According to DFT-HSE06, F13H8K6Mg7Na (space group Cm, No. 8) has a valence band complexity factor N_v*K* from HSE06 of 1.8, a HSE06 hole effective mass along the lightest direction of 0.64 mₑ, a minimum same-k energy spacing between the topmost valence band and the next near the valence band maximum in HSE06 of 0.72 eV, an assured hole Fermi surface complexity factor (HSE06) of 1.8 and an assured hole density-of-states effective mass (HSE06) of 2.30 mₑ.
At the DFT-HSE06 level, AlAsBe4Se4 (space group Cmc2_1, No. 36) shows an E_f of -0.83 eV/atom.
According to r2SCAN+U, CoMg3O4 (space group R-3m, No. 166) (remark: the magnetic order is undecided) has a net magnetization of 0.38 μB/atom.
At the DFT-PBEsol level, CaIn9 (space group P6_3mc, No. 186) shows a volumetric mass density of 6.63 g cm⁻³, a formation energy ΔE_cp relative to the most competing phases of 86 meV per atom and a N(E_F) of 0.45 per eV per atom.
According to Boltzmann equation in r2SCAN+rVV10, Sc2O2Se (space group P-3m1) (temperature: 300) has a direction-averaged lattice thermal conductivity κ_L at room temperature from dispersion-corrected r2SCAN of 13.6 W/(m·K), a lattice thermal conductivity along the least conductive direction at room temperature (BTE, r2SCAN) of 12.00 W/(m·K), a κ_L anisotropy (max/min) at room temperature from the r²SCAN phonon BTE of 1.20, a mean ratio of phonon line width to phonon frequency at room temperature (DFT-BTE, r2SCAN) of 1.29 % and a wave-like tunneling fraction of the lattice thermal conductivity at room temperature from the Boltzmann transport equation with r2SCAN of 1.05 %.
According to DFT-r2SCAN, the (110) surface of PtZn4 (space group Cmcm) has a surface energy of 1.15 J/m2.
According to r2SCANh, C5Ga2Mg2N10 (space group P-1, No. 2) has an average volume per atom of 11.0 Å^3/atom.
At the DFT-r2SCAN level, C40 Ge2Ta shows a net magnetization of 0.00 μB/atom.
According to r2SCAN+rVV10, AuKRbSb (space group Pmmn, No. 59) has a net magnetization of 0.00 μB/atom.
According to DFT-r2SCAN, K3S3SeTa (space group R3c, No. 161) has an optical dielectric constant calculated with r2SCAN of 3.67.
According to DFT-r2SCAN, Ca4InO5 (space group I4/m, No. 87) has an E_f of -2.77 eV/atom.
According to r2SCAN+rVV10, CaIn2Te3 (space group P-3m1, No. 164) has a volumetric mass density of 5.89 g cm⁻³, a formation energy ΔE_cp relative to the most competing phases of 68 meV per atom, a cohesive energy of 3.37 eV/atom and a N(E_F) of 0.42 per eV per atom.
At the DFT-r2SCAN level, Lu2CrTh3O12 (space group Cm) shows a lattice thermal conductivity along the a axis at room temperature from the Boltzmann transport equation with r2SCAN of 2.61 W/(m·K), a b-axis lattice thermal conductivity at room temperature from the Boltzmann transport equation with r2SCAN of 2.41 W/(m·K), a c-axis lattice thermal conductivity at room temperature from the Boltzmann transport equation with r2SCAN of 2.41 W/(m·K), a phonon mean free path at 50% cumulative lattice thermal conductivity at room temperature (BTE, r2SCAN) of 33.6 nm, a κ_L (avg., isotopically pure, 300 K, r2SCAN-BTE) of 2.48 W/(m·K) and a four-phonon scattering fraction for heat-carrying modes at room temperature from the Boltzmann transport equation with r2SCAN of 6.4 %.
At the r2SCAN+rVV10 level, ordered Mg0.5Cd2.5As2 (space group I4_1/a, No. 88) shows a shear modulus of 22 GPa and a modulus of elasticity in tension of 57 GPa.
According to DFT-HSE06, tetragonal O3PbTi (space group P4mm, No. 99) has an ion-clamped dielectric constant of 5.23, a lowest zone-centre optical mode frequency of 100 1/cm and a highest Γ-point phonon frequency including LO–TO splitting of 920 1/cm. Experimentally, O3PbTi (P4mm) has an electronic permittivity of 7 (300 K).
According to DFT-r2SCAN, a (210) slab of HgHoSc (space group Pnma, No. 62) has a surface energy of 1.26 J/m2.